Formula  Case  Method  Remark  Mean distance from P to 3 P neighbours (for one of the defect's two P, 64-site cell, one k-point) [Å]  Mean distance from P to 2 P neighbours (for the other of the defect's two P, 64-site cell, one k-point) [Å]
zincblende InP  P–P defect pair (P_In–P_In), charge -2, C1 symmetry  PBEsol at r²SCAN's lattice  further local modes may be missing  2.192  2.202